Simulation summary

[rev-vdW-DF2] CH3CH2CH2CH2–TiSi2(131) adsorption system (Strukturbericht C54 substrate, Si/Ti termination, Miller indices in the a < b < c setting): q_Bader(ads) = -0.64 e, ΔΦ upon adsorption (1 adsorbate per 1.11 nm²) = -0.53 eV, top harmonic vibrational frequency of the adsorbed species = 3016 cm-1
[rev-vdW-DF2] HCOO on the (111) surface of rhodium precovered with 9.9 fluorine atoms per nm², slab cell with a surface area of 1.01 nm²: q_Bader(ads) = -0.28 e, work function shift upon adsorption = -0.48 eV, top harmonic vibrational frequency of the adsorbed species = 3006 cm-1
[rev-vdW-DF2] HCOOH on EtCp-precovered Ru(10-15) (1.8 EtCp/nm²), slab cell with a surface area of 1.69 nm² (remark: an adsorbed state may be short-lived): q_Bader(ads) = -0.57 e, work function shift upon adsorption = 0.09 eV, top harmonic vibrational frequency of the adsorbed species = 3367 cm-1
[rev-vdW-DF2] OH adsorbed on Ir(111) already carrying 3.9 CO adsorbates per square nanometre, slab cell with a surface area of 1.03 nm²: q_Bader(ads) = -0.40 e, work function shift upon adsorption = -0.09 eV, top harmonic vibrational frequency of the adsorbed species = 3526 cm-1
[rev-vdW-DF2] Si3H8/IrSi(011) (b < a < c setting, Si-terminated) with 8.9 Cl/nm² preadsorbed, slab cell with a surface area of 1.57 nm²: q_Bader(ads) = 0.03 e, work function shift upon adsorption = 0.00 eV, top harmonic vibrational frequency of the adsorbed species = 2165 cm-1
[r²SCAN+rVV10] Mo(C6H6)2 adsorbed on the bare (110) facet of Mo, intact molecule, surface coverage 0.89 nm^-2 (remark: partly dissociated, with a bond stretched by over 18%): total Bader charge summed over the adsorbate atoms, net of nuclear charge = -2.08 e, Δφ upon adsorption = -1.24 eV
[rev-vdW-DF2] atomic O adsorbed on Co/Si-terminated CoSi(100) precovered with 3.4 CO per nm², slab cell with a surface area of 1.17 nm²: q_Bader(ads) = -1.31 e, work function shift upon adsorption = 0.15 eV, top harmonic vibrational frequency of the adsorbed species = 674 cm-1